DFT results

Compound & Symmetry & Method & Magnetic moment per atom [μB per atom] \\
\hline
beta-BiKS$_2$ & - & r2SCAN+rVV10 & 0.00 \\
LiBe2BS4 & Pmn21 & PBE & 0.00 \\
BeF$_4$LiNa & P6$_3$ & r²SCAN & 0.00 \\
FeI$_6$Ru & P-31m & r2SCAN+U & 0.00 \\
FOV & Fddd & PBE & 0.67 \\
K$_3$S$_4$Ta & P-43m & r2SCAN+rVV10 & 0.00 \\
FLi$_4$MnO$_4$ & I-4 & r2SCAN+rVV10 & 0.20 \\
Ce$_2$Si$_3$Tc & P6/mmm & PBE & 0.00 \\
F$_2$LiSY & Amm2 & r²SCAN & 0.00 \\
hexagonal WO3 & P6/mmm & r²SCAN & 0.00 \\
MnO$_3$Sc & R3 & r2SCAN+U & 0.80 \\
BiAsTeS2 & P21/c & r²SCAN & 0.00 \\
Be$_2$Co$_3$Nb$_3$P & P-62m & r²SCAN & 0.02 \\
BrLaS & P6$_3$mc & r2SCAN+D4 & 0.00 \\
Fe$_3$Na$_2$O$_6$ & C2/m & r2SCAN+U+rVV10 & 0.36 \\
Cl$_6$TcV & P1 & r2SCAN+rVV10 & 0.00 \\
AgCu$_3$S$_5$ & R3m & r²SCAN & 0.00 \\
CoMoCl5 & P4/n & r2SCAN+rVV10 & 0.00 \\
Cu$_2$O$_5$Sr$_2$ & P4/mmm & r²SCAN & 0.00 \\
RbSrAlF6 & I-4 & HSE06 & 0.00 \\
Pb2P2S6 & P21/c & r²SCAN & 0.00 \\
AlBO$_3$ & Cc & r²SCAN & 0.00 \\
Fe$_2$MgO$_3$ & P-3m1 & HSE06 & 0.00 \\
AlF$_5$Hg & Immm & r²SCAN & 0.00 \\